DFT results

Compound & Space group & Case & Method & Remark & Result \\
\hline
Ru2SrBGe2 & P4/mmm, tetragonal & point defect Ba_Sr, 1 of 4 replaced & DFT-r2SCAN & - & lattice constant a 4.187 Å; lattice constant c 5.765 Å; mean distance from the doped site to its 2 nearest neighbours 2.924 Å; change in volume per atom 1.881 % \\
Al2GaIn3As6 & Cm, monoclinic & neutral point defect V_As (next to 2 Ga and 2 In), vs. pure elements, 36 atoms/cell & DFT-PBEsol & - & formation energy 2.62 eV \\
ordered MgS0.5Te0.5 & R3m, rhombohedral & (11-20) facet, slab thickness = 10.6 Å & mTASK & - & electron affinity 1.61 eV \\
Pt2BaP & I4_1/amd, tetragonal & point defect Te_P, 1 of 8 replaced & DFT-r2SCAN & - & density of states within about 0.4 eV of the Fermi level 0.277 states/eV per atom \\
Pb4GeTe5 & I4, tetragonal & - & DFT-HSE06 & - & theoretical smallest direct gap 1.274 eV \\
ZrSc3 & Pmmn, orthorhombic & - & DFT (LDA) & - & volume 22.1 Å³/atom \\
HfTeSCl2 & Cm, monoclinic & - & r2SCAN+D3(BJ) & - & hole mass (harmonic mean over directions) 0.643 m_e; median energy of the optical transitions 4.631 eV; energy of mixing from HfS2Cl2 and HfTe2Cl2 in the C2/m structure 4.237 meV/atom \\
GaCuAu4 & - & (010) surface slab, ~11 Å slab cut parallel to {001} of the tetragonal parent structure, with Ag occupying the outermost Au sites & DFT-PBEsol & - & mean distance to the nearest neighbour 2.669 Å; height between the outermost atoms 8.793 Å; distance from a replaced site to the nearest atom of the rest of the film 2.668 Å \\
In4BaGe2 & P4_2/mnm, tetragonal & (001) facet, slab thickness = 4.5 Å & DFT-HSE06 & doubtful: it includes the strain energy of another functional's geometry & surface energy 0.47 J/m2 \\
IrBa3O7 & P4/mbm, tetragonal & (100) facet, slab thickness = 7.8 Å & DFT-HSE06 & - & net magnetic moment 0.09 μB/atom \\
In2Ga4Te3S3 & - & sheet & DFT-r2SCAN & - & lattice constant a 3.945 Å; lattice constant b 22.75 Å; height between the outermost atoms 5.564 Å \\
Ba2CN2Br2 & C2/m & - & r2SCAN+rVV10 & - & theoretical widest gap near the Fermi level 4.268 eV; theoretical gap between filled and empty levels 4.268 eV \\
Al6Ge5 & R-3c, rhombohedral & point defect Sb_Ge (6-fold site), 1 of 30 replaced & DFT-r2SCAN & - & lattice constant a 11.48 Å; lattice constant c 11.71 Å; mean distance from the doped site to its 6 nearest neighbours 2.798 Å; change in volume per atom 0.818 % \\
L12 Rh3Ti & - & point defect Ag_Rh, 1 of 24 replaced & DFT-PBEsol & - & substitution energy 1.03 eV \\
ZnCoIrZr & F-43m, cubic & (110) facet, slab thickness = 8.7 Å & DFT-PBEsol & - & density of states within about 0.2 eV of the Fermi level 0.639 states/eV per atom \\
CuNi3Co3 & P6_3/m, hexagonal & - & DFT-PBEsol & - & bulk modulus 225 GPa \\
SnLa2O & P4/nmm, tetragonal & - & DFT-HSE06 & - & theoretical band gap 0.00 eV \\
Al3MnZr3Si2 & P-62m, hexagonal & - & SevenNet-l3i5 (machine-learned potential) & - & elastic constant C44 69.21 GPa; Poisson's ratio (Hill average) 0.322; longitudinal speed of sound in a polycrystal 6.072 km/s; transverse speed of sound in a polycrystal 3.109 km/s; elastic Debye temperature 404.4 K \\
Ga3CoZr2 & P6_3/mmc, hexagonal & (10-10) facet, slab thickness = 4.5 Å & DFT-HSE06 & - & net magnetic moment 0.45 μB/atom \\
manganese aluminum & Pm-3m, cubic & - & PBEsol+DMFT & - & largest lasting moment of a d shell in the paramagnet 2.498 μB; largest instantaneous moment of a d shell 2.922 μB \\
SnGe2 & Cm & Si substituting for Sn (next to 1 Ge and 3 Sn), 1 in 12 & vdW-DF2 & doubtful: the average over energy may be far from the value at the Fermi level itself, and can even change the other way & density of states within about 0.4 eV of the Fermi level 0.087 states/eV per atom \\
Cd2Mg2Se3Te & R3m, rhombohedral & (11-20) facet, slab thickness = 6.5 Å & r2SCAN+D3(BJ)-ATM & doubtful: it includes the strain energy of another functional's geometry & surface energy 0.50 J/m2 \\
ZrSnCl6 & R-3, rhombohedral & point defect Cu_Sn, 1 of 4 replaced & DFT-HSE06 & doubtful: the cells may differ in a second way, such as a distortion that only some of them made, so their differences needn't come from the stated change & lattice constant a 6.729 Å; lattice constant c 18.82 Å; change in volume per atom 7.882 % \\
Nb2ZrBaO8 & P-3m1, trigonal & (11-20) facet, slab thickness = 8.8 Å & DFT-PBEsol & - & surface energy 2.09 J/m2 \\